Computed values

r²SCAN run on LiCa3OsO6 (space group R-3c) finished: energy above hull = 0.0 meV/atom, cohesive energy = 5.52 eV/atom, density = 5.17 g/cm³, formation energy with spin-orbit coupling = -2.523 eV/atom
r²SCAN run on Cu3VSeS3 (space group R3m) finished: energy above hull = 0.0 meV/atom, cohesive energy = 4.15 eV/atom, density = 4.33 g/cm³
r²SCAN run on TlAs2O6 (space group P-31m), at 600 K finished: median free path (heat carriers) = 5.6 nm, median speed (heat carriers) = 2.4 km/s, median lifetime (heat carriers) = 1.6 ps
r²SCAN run on Be1 Hf1 Si1 (space group P6₃/mmc) finished: mean phonon frequency (Hf) = 131 cm-1, mean phonon frequency (Be) = 554 cm-1, mean phonon frequency (Si) = 358 cm-1
r2SCAN+U run on SrCuNiF6 (space group C2) (remark: has imaginary modes) finished: most imaginary phonon frequency = -22 cm-1, highest phonon frequency = 516 cm-1, highest longitudinal phonon frequency at gamma = 516 cm-1
r²SCAN run on AlB2-type ZrB₂ finished: superconducting temperature at other mu star (0.10) = 0.00 K, superconducting temperature at other mu star (0.16) = 0.00 K
r2SCAN+SOC run on Mo1 Se8 W3 (space group P6̄m2) (remark: The undoped crystal's own electrons and holes change the coefficient by 10 μV/K or more up to 10¹⁸ per cm³ at 900 K, and the second set's often at heavier doping and lower temperature too. Those values hang on the gap, and on giving electrons and holes the same relaxation time. r2SCAN usually makes a gap too narrow. HSE06 gives these bands a gap of 1.31 eV) finished: undoped Seebeck coefficient (a, 600 K) = -68 μV/K, undoped Seebeck coefficient (a, 900 K) = 5 μV/K
HSE06 run on Ga1 Se1 (space group P6̄m2), 3d5/2 core orbital of selenium finished: binding energy from the valence band top = 53.51 eV
HSE06+SOC run on CdSnAsP (space group I212121), electrons finished: Seebeck coefficient at 300 K (doping 1e+18 per cm³) = -149 μV/K, Seebeck coefficient at 300 K (doping 1e+19 per cm³) = -46 μV/K
r²SCAN run on Cu1 S1 Se1 Y1 (space group P3m1), at a temperature of 300 K finished: frequency below which heat is carried in 100 nm grains (50%) = 47 cm-1, frequency below which heat is carried in 100 nm grains (90%) = 148 cm-1
r2SCAN+rVV10 run on Bi2TeS2 (space group R3m) finished: mean phonon frequency (Bi) = 74 cm-1, mean phonon frequency (Te) = 103 cm-1, mean phonon frequency (S) = 176 cm-1
r2SCAN+SOC run on DyIrSi3 (space group I4mm) (remark: The undoped crystal's own electrons and holes change the coefficient by 10 μV/K or more up to 10²¹ per cm³ at 300 K, up to 10²¹ at 600 K and up to 10²¹ at 900 K, and the second set's often at heavier doping and lower temperature too. Those values hang on the overlap, and on giving electrons and holes the same relaxation time. In the DFT code and without spin-orbit coupling, HSE06 gives these bands no gap) finished: undoped Seebeck coefficient (a, 300 K) = 2 μV/K, undoped Seebeck coefficient (a, 600 K) = 2 μV/K, undoped Seebeck coefficient (a, 900 K) = 1 μV/K, undoped Seebeck coefficient (c, 300 K) = 4 μV/K, undoped Seebeck coefficient (c, 600 K) = 7 μV/K, undoped Seebeck coefficient (c, 900 K) = 12 μV/K
r²SCAN run on Pd3 Ru1 Sc4 (space group P4/mmm) finished: phonon energy below which half of the resistivity at 77 K lies = 9.1 meV
HSE06+SOC run on orthorhombic La₂Ti₂O₇ (space group Cmc2₁), electron carriers finished: Seebeck coefficient at 300 K (doping 1e+18 per cm³) = -573 μV/K, Seebeck coefficient at 300 K (doping 1e+19 per cm³) = -375 μV/K, Seebeck coefficient at 300 K (doping 1e+20 per cm³) = -184 μV/K, Seebeck coefficient at 300 K (doping 1e+21 per cm³) = -70 μV/K
r²SCAN run on BaAgAlF6 (space group P312) (remark: has imaginary modes; without LO-TO splitting) finished: highest zone-center phonon frequency = 558 cm⁻¹
r2SCAN and r2SCAN+rVV10 run on Mg1 Se2 Zn1 (space group R3m) finished: electronic permittivity = 5.26, ionic permittivity = 2.79, refractive index = 2.29, birefringence = 0.044, reflectance below the gap = 0.154, electronic polarisability = 13.6 Å³ per formula unit
r2SCAN+SOC run on CsPbBr3 (space group P4/mbm), holes finished: highest power factor over relaxation time (with a coefficient of at least 100 microvolt per K, 600 K) = 4.8 ×10¹⁰ W/(m K² s), highest power factor over relaxation time (with a coefficient of at least 100 microvolt per K, 900 K) = 10 ×10¹⁰ W/(m K² s)
r²SCAN run on Ba3 N2 O1 Zn1 (space group P4/mmm) finished: highest polar longitudinal frequency = 719 cm-1
r2SCAN+rVV10 run on Cu2 Mg1 Sn1 Te4 (space group P4̄2m) (remark: without LO-TO splitting) finished: highest zone-center phonon frequency = 287 cm⁻¹
r²SCAN run on La1 N3 Ta1 (space group Cm), at a temperature of 300 K finished: cubic forces at classical thermal displacements percent of harmonic = 14, four phonon percent of heat carrying phonons scattering = 4, tunnelling percent of conductivity = 3
r2SCAN+SOC run on Si2Te (space group Cmcm), electrons (remark: The undoped crystal's own electrons and holes change the coefficient by 10 μV/K or more up to 10²⁰ per cm³ at 300 K, up to 10²⁰ at 600 K and up to 10²¹ at 900 K, and the second set's often at heavier doping and lower temperature too. Those values, of which some even have their sign reversed, hang on the overlap, and on giving electrons and holes the same relaxation time. r2SCAN can close a real gap. HSE06 gives these bands a gap of 0.05 eV) finished: highest power factor over relaxation time (300 K) = 11 ×10¹⁰ W/(m K² s), highest power factor over relaxation time (600 K) = 36 ×10¹⁰ W/(m K² s), highest power factor over relaxation time (900 K) = 62 ×10¹⁰ W/(m K² s)
r²SCAN run on Ba1 Cr1 S2 (space group P4/nmm), at a temperature of 300 K finished: frequency below which heat is carried (50%) = 55 cm-1, frequency below which heat is carried (90%) = 209 cm-1
r2SCAN and r2SCAN+rVV10 run on Cd1 Mg2 S2 Se1 (space group Cmc2₁) finished: electronic permittivity = 4.46, ionic permittivity = 2.83, refractive index = 2.11, birefringence = 0.028, reflectance below the gap = 0.128, electronic polarisability = 18.7 Å³ per formula unit
HSE06+SOC run on Ag2 Ga1 In1 Te4 (space group I4̄2m) finished: undoped conductivity over relaxation time (a, 300 K) = 0.00014 ×10¹⁸ per Ω m s, undoped conductivity over relaxation time (a, 600 K) = 0.030 ×10¹⁸ per Ω m s, undoped conductivity over relaxation time (a, 900 K) = 0.25 ×10¹⁸ per Ω m s, undoped conductivity over relaxation time (c, 300 K) = 0.00011 ×10¹⁸ per Ω m s, undoped conductivity over relaxation time (c, 600 K) = 0.024 ×10¹⁸ per Ω m s, undoped conductivity over relaxation time (c, 900 K) = 0.20 ×10¹⁸ per Ω m s
r2SCAN+rVV10 run on O3 Pb1 Ti1 (space group R3̄) finished: vibrational free energy (50 K) = 60 meV/atom, vibrational free energy (100 K) = 57 meV/atom, vibrational free energy (200 K) = 45 meV/atom, vibrational free energy (298 K) = 25 meV/atom, vibrational free energy (600 K) = -74 meV/atom, vibrational free energy (1000 K) = -261 meV/atom
r2SCAN+rVV10 and r2SCAN run on Ba1 S2 (space group C2/c) finished: strongest Raman line = 471 cm-1, strongest Raman line percent of area = 51, strongest Raman line efficiency = 3400 ×10⁻⁹ per cm per sr, total Raman efficiency = 6700 ×10⁻⁹ per cm per sr, mean electronic permittivity = 4.71
HSE06+SOC run on S2 Si1 (space group P2₁/c), electron carriers finished: Seebeck coefficient at 900 K (doping 1e+18 per cm³) = -664 μV/K, Seebeck coefficient at 900 K (doping 1e+19 per cm³) = -468 μV/K, Seebeck coefficient at 900 K (doping 1e+20 per cm³) = -285 μV/K, Seebeck coefficient at 900 K (doping 1e+21 per cm³) = -141 μV/K
r2SCAN+U and HSE06 run on F1 Fe1 O1 (space group Pmn2₁) finished: elastic constant (C11) = 304 GPa, elastic constant (C12) = 117 GPa, elastic constant (C13) = 125 GPa, elastic constant (C22) = 181 GPa, elastic constant (C23) = 125 GPa, elastic constant (C33) = 191 GPa
r2SCAN+rVV10 run on Ge1 S1 (space group P6₃mc), at a temperature of 600 K finished: lattice thermal conductivity = 2.2 W/(m K), isotopically pure lattice thermal conductivity = 2.3 W/(m K), lattice thermal conductivity in 100 nm grains = 1.9 W/(m K), lattice thermal diffusivity = 1.3 mm²/s, isochoric heat capacity = 1.73 MJ/(m³ K), heat capacity weighted anharmonic linewidth percent of frequency = 6.3
r2SCAN+U and HSE06 run on Mn2 Na4 O5 (space group Fddd) finished: electronic permittivity = 3.53, ionic permittivity = 4.25, refractive index = 1.88, birefringence = 0.317, reflectance below the gap = 0.093, electronic polarisability = 14.3 Å³ per formula unit
r²SCAN run on CaSnN2 (space group R-3m) finished: energy above hull = 0.0 meV/atom, cohesive energy = 4.33 eV/atom, density = 5.94 g/cm³, formation energy with spin-orbit coupling = -0.600 eV/atom
r²SCAN run on w-BN (space group P63mc) finished: mean phonon frequency (B) = 878 cm-1, mean phonon frequency (N) = 829 cm-1